{"compound": "η-carbide-type Zr4Pd2O(100) surface", "system": "Zr termination above 2 Pd", "method": "r2SCAN", "workfunction [eV]": 3.53}
{"compound": "Pt2Mo-type MoNi2", "space_group": "Immm", "system": "(110) surface, ending in MoNi2 over MoNi2", "method": "r2SCAN", "workfunction [eV]": 4.95}
{"compound": "Fe5Ir", "space_group": "Cmmm", "system": "(001) surface, ending in 3 Fe over Fe2Ir", "method": "r2SCAN", "workfunction [eV]": 4.76}
{"compound": "SrAuZn3(101) surface", "space_group": "No. 107", "system": "Zn termination above Zn and Au", "method": "r2SCAN", "workfunction [eV]": 4.01}
{"compound": "Sr2IrPd3Sn4", "space_group": "P-4m2", "system": "(001) surface, ending in Pd over 2 Sn", "method": "r2SCAN", "workfunction [eV]": 4.42}
{"compound": "rutile-type iridium oxide(101) surface", "system": "O termination above Ir", "method": "r2SCAN", "workfunction [eV]": 5.33}
{"compound": "C15 SrPd2(100) surface", "system": "2 Pd termination above Sr", "method": "r2SCAN", "workfunction [eV]": 3.77}
{"compound": "Eu2BiS4(101) surface", "space_group": "No. 62", "system": "S termination above Bi and Eu", "method": "r2SCAN", "workfunction [eV]": 4.69}
{"compound": "AgCuPSe4(001) surface", "space_group": "No. 82", "system": "a half-occupied layer of P termination above 2 Se", "method": "r²SCAN+rVV10", "workfunction [eV]": 5.38}
{"compound": "Zr2V3Ru(0001) surface", "space_group": "No. 194", "system": "a half-occupied layer of Ru termination above Zr", "method": "r2SCAN", "workfunction [eV]": 3.26}
{"compound": "SrSc4O6", "space_group": "Cmcm", "system": "(130) surface, ending in Sr over half a plane of O and 2 O", "method": "r2SCAN", "workfunction [eV]": 2.57}
{"compound": "Zr2NiAl3(01-12) surface", "space_group": "No. 166", "system": "Zr termination above 2 Al", "method": "r2SCAN", "workfunction [eV]": 3.17}
{"compound": "SmPdSn(101) surface", "space_group": "No. 62", "system": "Sm termination above SmPdSn", "method": "r2SCAN", "workfunction [eV]": 3.19}
{"compound": "Ce5Tl3(101) surface", "space_group": "No. 140", "system": "Tl termination above Ce", "method": "r2SCAN", "workfunction [eV]": 3.27}
{"compound": "2H delafossite copper indium oxide(10-11) surface", "system": "a half-occupied layer of In termination above O", "method": "r2SCAN", "workfunction [eV]": 4.87}
{"compound": "Sc2AuGa2(110) surface", "space_group": "No. 127", "system": "Sc2Ga2 termination above Ga", "method": "r2SCAN", "workfunction [eV]": 4.05}
{"compound": "NiIr(100) surface", "space_group": "No. 12", "system": "NiIr termination above NiIr", "method": "r2SCAN", "workfunction [eV]": 5.25}
{"compound": "Y4Ag2GaAl(10-11) surface", "space_group": "No. 166", "system": "a half-occupied layer of Al termination above Y", "method": "r2SCAN", "workfunction [eV]": 3.38}
{"compound": "Ba3LaTe4(010) surface", "space_group": "No. 65", "system": "BaLaTe2 termination above Te", "method": "r²SCAN+rVV10", "workfunction [eV]": 2.51}
{"compound": "AuIn2(001) surface", "space_group": "No. 11", "system": "a half-occupied layer of In termination above Au", "method": "r2SCAN", "workfunction [eV]": 4.24}
{"compound": "LaIr2", "space_group": "Fd-3m", "system": "(110) surface, ending in LaIr over Ir", "method": "r2SCAN", "workfunction [eV]": 2.93}
{"compound": "Fe2P-type Pt2Ge(11-21) surface", "system": "2 Ge termination above 2 Pt", "method": "r2SCAN", "workfunction [eV]": 5.18}
{"compound": "AgCuHgGeTe4(112) surface", "space_group": "No. 82", "system": "AgCuHgGe termination above Te", "method": "r²SCAN+rVV10", "workfunction [eV]": 4.55}
{"compound": "BaMg2Ge2", "space_group": "I4/mmm", "system": "(101) surface, ending in Ba over Mg", "method": "r2SCAN", "workfunction [eV]": 2.05}
{"compound": "Fe7Co(001) surface", "space_group": "No. 71", "system": "2 Fe termination above 2 Fe and 2 Fe", "method": "r2SCAN", "workfunction [eV]": 4.91}
{"compound": "B2 TmZn(100) surface", "system": "Tm termination above Zn", "method": "r2SCAN", "workfunction [eV]": 3.19}
{"compound": "L12 HfAl3", "space_group": "Pm-3m", "system": "(111) surface, ending in HfAl3 over HfAl3", "method": "r2SCAN", "workfunction [eV]": 4.40}
{"compound": "Ti3SiN4(111) surface", "space_group": "No. 221", "system": "3 N (out of 4 N) termination above Ti3Si", "method": "r2SCAN", "workfunction [eV]": 4.72}
{"compound": "Zr6Pt7Al16(110) surface", "space_group": "No. 225", "system": "Zr2Pt3Al8 termination above 2 Al", "method": "r2SCAN", "workfunction [eV]": 4.35}
{"compound": "Y11Sn10(001) surface", "space_group": "No. 139", "system": "a half-occupied layer of Sn termination above 4 Y", "method": "r2SCAN", "workfunction [eV]": 4.03}
{"compound": "TiNi2Cu(001) surface", "space_group": "No. 59", "system": "Ti termination above Cu", "method": "r2SCAN", "workfunction [eV]": 4.29}
{"compound": "ScNb4C4(110) surface", "space_group": "No. 87", "system": "Sc termination above NbC", "method": "r2SCAN", "workfunction [eV]": 2.70}